fourth first-order saddle point for hydrolytic rupture of the Si-N bond of the SiF₃-NHSiF₃ cluster (a model of silicon nitride), assisted by H₃PO₄, in aqueous solution, 3 further explicit waters, etchant at 1 mol/L, associative path; at this point: H transfer
functional: ωB97M-V/SMD//B3LYP-D4
Wiberg bond order (WBO) of the silicon–nitrogen bond to the leaving group: 0.36
IAO partial charge of the central Si: 1.95 e
partial charge on the leaving nitrogen from intrinsic atomic orbital analysis: -0.99 e